{"compound": "intermetallic Pd4AgAl5", "space_group": "P4/mmm, #123", "method": "DFT-r2SCAN", "resistivity from phonons at 300 K (in the basal plane) [μΩ cm]": 8.179, "resistivity from phonons at 300 K (along c) [μΩ cm]": 10.21, "electron-phonon coupling constant λ": 0.409, "electrons' mean free path at 300 K [nm]": 14.08}
{"compound": "palladium tin germanide (Pd5SnGe)", "space_group": "P4/mmm, #123", "method": "DFT-r2SCAN", "resistivity from phonons at 300 K (in the basal plane) [μΩ cm]": 12.84, "resistivity from phonons at 300 K (along c) [μΩ cm]": 11.22, "electron-phonon coupling constant λ": 0.129, "electrons' mean free path at 300 K [nm]": 24.27}
{"compound": "TaGe2", "space_group": "I4/mmm", "measured": "TaGe2 (CrSi2 type, P6222): resistivity 35 μΩ cm (298 K); TaGe2 (P6222): resistivity 70.5 μΩ cm (298 K)", "method": "DFT-r2SCAN", "resistivity from phonons at 300 K (in the basal plane) [μΩ cm]": 9.185, "resistivity from phonons at 300 K (along c) [μΩ cm]": 13.57, "electron-phonon coupling constant λ": 0.284, "electrons' mean free path at 300 K [nm]": 13.89}
{"compound": "Sc2Ge", "space_group": "P4/nmm", "system": "on the lattice of Ti2Ge", "method": "DFT-r2SCAN", "resistivity from phonons at 300 K (in the basal plane) [μΩ cm]": 39.63, "resistivity from phonons at 300 K (along c) [μΩ cm]": 57.52, "electron-phonon coupling constant λ": 0.303, "electrons' mean free path at 300 K [nm]": 5.280}
{"compound": "LuPd2Si2", "space_group": "I4/mmm", "method": "DFT-r2SCAN", "resistivity from phonons at 300 K (in the basal plane) [μΩ cm]": 22.59, "resistivity from phonons at 300 K (along c) [μΩ cm]": 9.485, "electron-phonon coupling constant λ": 0.419, "electrons' mean free path at 300 K [nm]": 7.704}
{"compound": "tantalum tungsten germanide (Ta2W3Ge)", "space_group": "R-3m, #166", "method": "DFT-r2SCAN", "resistivity from phonons at 300 K (in the basal plane) [μΩ cm]": 22.08, "resistivity from phonons at 300 K (along c) [μΩ cm]": 17.90, "electron-phonon coupling constant λ": 0.149, "electrons' mean free path at 300 K [nm]": 16.59}
{"compound": "Si4C3Ge", "space_group": "P-43m, #215", "system": "+3% biaxial strain in the (001) plane", "method": "DFT-PBEsol", "remark": "doubtful", "resistivity from phonons at 300 K (in the basal plane) [μΩ cm]": 44.64, "resistivity from phonons at 300 K (along c) [μΩ cm]": 50.87, "electron-phonon coupling constant λ": 0.209, "electrons' mean free path at 300 K [nm]": 14.16}
{"compound": "Ti4C2GeZn", "space_group": "P-6m2, #187", "system": "on the lattice of Ti4C2GeSn", "method": "DFT-PBEsol", "resistivity from phonons at 300 K (in the basal plane) [μΩ cm]": 18.40, "resistivity from phonons at 300 K (along c) [μΩ cm]": 146.5, "electron-phonon coupling constant λ": 0.342, "electrons' mean free path at 300 K [nm]": 7.811}
{"compound": "intermetallic TiPtRu2", "space_group": "P4/mmm, #123", "system": "on the lattice of TiPtNi2", "method": "DFT-PBEsol", "resistivity from phonons at 300 K (in the basal plane) [μΩ cm]": 10.09, "resistivity from phonons at 300 K (along c) [μΩ cm]": 11.08, "electron-phonon coupling constant λ": 0.509, "electrons' mean free path at 300 K [nm]": 6.290}
{"compound": "intermetallic TiRh2Li", "space_group": "P4/mmm, #123", "system": "on the lattice of TiRh2Zn", "method": "DFT-PBEsol", "resistivity from phonons at 300 K (in the basal plane) [μΩ cm]": 7.615, "resistivity from phonons at 300 K (along c) [μΩ cm]": 7.102, "electron-phonon coupling constant λ": 0.188, "electrons' mean free path at 300 K [nm]": 15.87}
{"compound": "intermetallic PtRhCuAl", "space_group": "P4_2/mmc, #131", "method": "DFT-r2SCAN", "resistivity from phonons at 300 K (in the basal plane) [μΩ cm]": 10.48, "resistivity from phonons at 300 K (along c) [μΩ cm]": 8.864, "electron-phonon coupling constant λ": 0.131, "electrons' mean free path at 300 K [nm]": 21.38}
{"compound": "intermetallic ScAu5", "space_group": "P4/mmm, #123", "system": "on the lattice of YAu5", "method": "DFT-r2SCAN", "resistivity from phonons at 300 K (in the basal plane) [μΩ cm]": 22.28, "resistivity from phonons at 300 K (along c) [μΩ cm]": 25.63, "electron-phonon coupling constant λ": 0.631, "electrons' mean free path at 300 K [nm]": 6.503}
{"compound": "ZrTaAlC", "space_group": "P-3m1", "method": "DFT-r2SCAN", "resistivity from phonons at 300 K (in the basal plane) [μΩ cm]": 24.94, "resistivity from phonons at 300 K (along c) [μΩ cm]": 43.52, "electron-phonon coupling constant λ": 0.313, "electrons' mean free path at 300 K [nm]": 8.509}
{"compound": "MgY2Cu", "space_group": "P4mm", "method": "DFT-PBEsol", "remark": "doubtful", "resistivity from phonons at 300 K (in the basal plane) [μΩ cm]": 88.96, "resistivity from phonons at 300 K (along c) [μΩ cm]": 117.3, "electron-phonon coupling constant λ": 1.584, "electrons' mean free path at 300 K [nm]": 1.323}
{"compound": "hafnium molybdenum silicide (HfMoSi)", "space_group": "P-62m, #189", "method": "DFT-PBEsol", "remark": "doubtful", "resistivity from phonons at 300 K (in the basal plane) [μΩ cm]": 156.8, "resistivity from phonons at 300 K (along c) [μΩ cm]": 66.37, "electron-phonon coupling constant λ": 0.865, "electrons' mean free path at 300 K [nm]": 1.495}
{"compound": "calcium silver silicide (CaAg2Si2)", "space_group": "I4/mmm, #139", "method": "DFT-r2SCAN", "resistivity from phonons at 300 K (in the basal plane) [μΩ cm]": 10.74, "resistivity from phonons at 300 K (along c) [μΩ cm]": 6.808, "electron-phonon coupling constant λ": 0.248, "electrons' mean free path at 300 K [nm]": 17.14}
{"compound": "intermetallic Pt2CdAl", "space_group": "P4/mmm, #123", "system": "on the lattice of Pt2CdZn", "method": "DFT-r2SCAN", "resistivity from phonons at 300 K (in the basal plane) [μΩ cm]": 6.292, "resistivity from phonons at 300 K (along c) [μΩ cm]": 4.921, "electron-phonon coupling constant λ": 0.243, "electrons' mean free path at 300 K [nm]": 27.79}
{"compound": "strontium silver palladium silicide (SrAgPdSi2)", "space_group": "I-4m2, #119", "method": "DFT-r2SCAN", "resistivity from phonons at 300 K (in the basal plane) [μΩ cm]": 20.54, "resistivity from phonons at 300 K (along c) [μΩ cm]": 10.97, "electron-phonon coupling constant λ": 0.391, "electrons' mean free path at 300 K [nm]": 8.464}
{"compound": "Zr6CN5", "space_group": "P-3m1, #164", "method": "DFT-r2SCAN", "resistivity from phonons at 300 K (in the basal plane) [μΩ cm]": 16.70, "resistivity from phonons at 300 K (along c) [μΩ cm]": 21.75, "electron-phonon coupling constant λ": 0.704, "electrons' mean free path at 300 K [nm]": 5.416}
{"compound": "intermetallic BaSrPdZn", "space_group": "R3m, #160", "system": "on the lattice of BaSrPdAl", "method": "DFT-PBEsol", "resistivity from phonons at 300 K (in the basal plane) [μΩ cm]": 31.39, "resistivity from phonons at 300 K (along c) [μΩ cm]": 28.86, "electron-phonon coupling constant λ": 0.170, "electrons' mean free path at 300 K [nm]": 11.94}
{"compound": "TaSiC2", "space_group": "P6_3mc, #186", "method": "DFT-r2SCAN", "resistivity from phonons at 300 K (in the basal plane) [μΩ cm]": 51.75, "resistivity from phonons at 300 K (along c) [μΩ cm]": 23.93, "electron-phonon coupling constant λ": 0.619, "electrons' mean free path at 300 K [nm]": 4.240}
{"compound": "zirconium titanium germanide (ZrTiGe)", "space_group": "I4/mmm, #139", "method": "DFT-r2SCAN", "resistivity from phonons at 300 K (in the basal plane) [μΩ cm]": 39.98, "resistivity from phonons at 300 K (along c) [μΩ cm]": 52.87, "electron-phonon coupling constant λ": 0.573, "electrons' mean free path at 300 K [nm]": 3.236}
{"compound": "Si2CGe", "space_group": "P3m1, #156", "system": "+2.4% biaxial strain in the (0001) plane, other dimensions held", "method": "DFT-r2SCAN", "remark": "doubtful", "resistivity from phonons at 300 K (in the basal plane) [μΩ cm]": 83.67, "resistivity from phonons at 300 K (along c) [μΩ cm]": 182.1, "electron-phonon coupling constant λ": 0.393, "electrons' mean free path at 300 K [nm]": 6.011}
{"compound": "lanthanum ruthenium germanide (LaRuGe)", "space_group": "P4/nmm, #129", "method": "DFT-r2SCAN", "resistivity from phonons at 300 K (in the basal plane) [μΩ cm]": 81.99, "resistivity from phonons at 300 K (along c) [μΩ cm]": 57.11, "electron-phonon coupling constant λ": 0.602, "electrons' mean free path at 300 K [nm]": 2.325}